Computed values

diamond cubic Si in Fd-3m, Zn on Si's site next to Zn on Si's site, charge -1, spin 1/2, about C2h symmetry / DD-PBE0 on HSE06 geometries (remark: probably depends on the cell's size) / total net spin on silicon atoms: 0.89 electrons / total net spin on zinc atoms: 0.11 electrons